First-principles data

1. CN(ads) on NiAl(100) with Al termination: rev-vdW-DF2 shortest C-Al distance (adsorbate C, surface Al) 1.99 angstrom, shortest C-Ni distance (adsorbate C, surface Ni) 2.24 angstrom, shortest N-Al distance (adsorbate N, surface Al) 1.91 angstrom, C–N bond length in the adsorbate 1.36 angstrom